DFT results

Within r2SCAN meta-GGA, UFeGa5 (space group P4/mmm) is found to have a net moment of 0.16 μB/atom. Cu2GaAlS4 (space group Fmm2) was studied in EV93, where its computed band gap equals 1.30 eV. Within r2SCAN+rVV10, Zr2SnS6 (space group P-3m1) is found to have a volume of 22.9 Å³/atom. Within DFT-LDA, AgGaTeS (space group I212121) (remark: doubtful: it includes the strain energy of another functional's geometry) is found to have an energy of formation of -0.33 eV/atom. Within MACE-MPA-0 (machine-learned potential), CSi3 (space group P-4m2) (remark: doubtful: it relaxed to a cell whose proportions differ from the given one's by over 8%) is found to have an elastic constant C44 of 60.23 GPa, a Poisson's ratio (Hill average) of 0.309, a Vickers hardness (empirical estimate) of 7.309 GPa, a longitudinal speed of sound in a polycrystal of 7.946 km/s, a transverse speed of sound in a polycrystal of 4.181 km/s and an elastic Debye temperature of 571.7 K. Within DFT (PBEsol), Fe4CoSn4 (space group I4/m) is found to have a volume of 17.0 Å³/atom. Within r2SCAN meta-GGA, TaNbO5 (space group P4/nmm) is found to have a shear modulus (Hill average) of 48.43 GPa, a Young's modulus (Hill average) of 127.9 GPa, an elastic constant C11 of 212.9 GPa, an elastic constant C12 of 106.4 GPa and an elastic constant C13 of 73.97 GPa. SrPtAu4 (space group P-6m2) was studied in SevenNet-l3i5 (machine-learned potential), where its lowest optical phonon at the zone centre (negative if imaginary) equals 12.88 cm⁻¹. Hf6AlGaN2 (space group Amm2) was studied in WC, where its density of states within about 0.2 eV of the Fermi level equals 0.477 states/eV per atom. BaRh3Cd2 (space group P6/mmm) was studied in rev-vdW-DF2 (remark: doubtful: it includes the strain energy of another functional's geometry), where its energy of formation equals -0.02 eV/atom. MgTi2C (space group R-3m) (+5.4% shear strain between [11-20] and [0001]) was studied in revTPSS, where its density of states within about 0.2 eV of the Fermi level equals 0.468 states/eV per atom and its mean Fermi velocity equals 2.964 10⁵ m/s. Au2SbSe (space group R-3m) was studied in HSE12s, where its density of states within about 0.2 eV of the Fermi level equals 0.354 states/eV per atom and its mean Fermi velocity equals 8.742 10⁵ m/s. In5Te6 (space group C2/m) was studied in r2SCAN meta-GGA, where its density of states within about 0.4 eV of the Fermi level equals 0.297 states/eV per atom. Nb4Ni3 (space group P6/mmm) (on the lattice of Nb4Au3) was studied in r2SCAN meta-GGA, where its density of states within about 0.2 eV of the Fermi level equals 1.203 states/eV per atom, its shear modulus (Hill average) equals 61.91 GPa, its Young's modulus (Hill average) equals 145.8 GPa, its elastic constant C11 equals 152.6 GPa, its elastic constant C12 equals 21.02 GPa and its elastic constant C13 equals 32.78 GPa. HfPd2In (space group P4/mmm) (+1.5% uniaxial strain along [100]) was studied in DFT (PBEsol), where its lowest optical phonon at the zone centre (negative if imaginary) equals 86.24 cm⁻¹. Within DFT (PBEsol), GdCuSi (space group P63/mmc) (-4.5% biaxial strain in the (10-10) plane, other dimensions held) is found to have a mean distance to the nearest neighbour of 2.507 Å, a shortest distance from Cu to its first shell of neighbours of 2.305 Å and a longest distance from Cu to its first shell of neighbours of 2.357 Å. Within EAM (force field), Co3Pd2Pt3 (space group P3m1) is found to have an elastic constant C44 of 49.41 GPa, a Poisson's ratio (Hill average) of 0.377, a longitudinal speed of sound in a polycrystal of 4.442 km/s, a transverse speed of sound in a polycrystal of 1.974 km/s and an elastic Debye temperature of 279.4 K. TaAg3 (space group P-6m2) was studied in HSE06 hybrid DFT, where its elastic Debye temperature equals 236.9 K. Within r2SCAN+rVV10, Hf2TaMoS8 (space group P3m1) is found to have a density of states within about 0.4 eV of the Fermi level of 0.325 states/eV per atom, a shear modulus (Hill average) of 31.38 GPa, a Young's modulus (Hill average) of 75.87 GPa, an elastic constant C11 of 160.8 GPa, an elastic constant C12 of 32.30 GPa and an elastic constant C13 of 10.40 GPa. Within r2SCAN meta-GGA, LuLiSn2 (space group P4/nmm) is found to have a density of 7.662 g/cm³, a mean distance to the nearest neighbour of 2.940 Å, a lattice constant a of 4.329 Å, a lattice constant c of 9.699 Å and a mean distance from the Li site to its 12 nearest neighbours of 3.032 Å. HfTiMo2O10 (space group P-1) was studied in DFT (PBEsol), where its bulk modulus equals 36 GPa. Fe3Pd3Pt2Ni2 (space group Pm) (+5.4% shear strain between [100] and [010]) was studied in DFT (PBEsol), where its density of states within about 0.2 eV of the Fermi level equals 0.957 states/eV per atom, its spin polarisation near the Fermi level equals -55.23 %, its largest spin moment on one atom equals 2.955 μB, its energy relative to the unstrained cell equals 9.237 meV/atom and its shear stress equals 4.223 GPa. SnMo3SSe7 (space group Pm) was studied in r2SCAN+D3(BJ), where its density of states within about 0.4 eV of the Fermi level equals 0.233 states/eV per atom. MnPtTe (space group R3m) (-1.5% uniaxial strain along [1-100]) was studied in HSE06 hybrid DFT, where its computed band gap equals 0.00 eV. Within DFT (PBEsol), Ti8PdAuZn2 (space group I4/mmm) is found to have a bulk modulus of 136 GPa. hexagonal La2O3 (space group P-3m1) (-1% biaxial strain in the (11-20) plane) was studied in DFT (PBEsol), where its computed smallest direct gap equals 3.870 eV. Experimentally, La2O3 (C-form, Ia-3) has an optical gap of 5.6 eV (film, onset of strong absorption, UV absorption edge). Ag2CdZn3Ga2S8 (space group P1) (-3% uniaxial strain along [010]) was studied in DFT (PBEsol), where its computed band gap equals 1.38 eV. Within DFT (PBEsol), SrCaNb2O6 (space group Pmn21) is found to have a density of states within about 0.4 eV of the Fermi level of 0.297 states/eV per atom. InScBrI3 (space group P1) was studied in HSE06 hybrid DFT, where its computed band gap equals 2.55 eV. U2Cr3Si (space group P63/mmc) was studied in r2SCAN meta-GGA, where its lattice constant a equals 5.079 Å, its lattice constant c equals 8.053 Å, its density equals 12.19 g/cm³ and its mean distance to the nearest neighbour equals 2.517 Å. When U2Cr3Si (P63/mmc) is measured, a = 5.125, c = 8.265 Å (MgZn2 type). An isolated sheet of BiSbTe3 was studied in r2SCAN+rVV10, where its electron affinity equals 4.23 eV. Sc2FeVO6 (space group R3) (-2.4% biaxial strain in the (0001) plane) was studied in r2SCAN meta-GGA (remark: doubtful), where its lattice constant c equals 14.28 Å, its density equals 4.586 g/cm³, its shortest distance from O to its first shell of neighbours equals 1.941 Å, its longest distance from O to its first shell of neighbours equals 2.177 Å and its strain normal to the (0001) plane equals 2.371 %.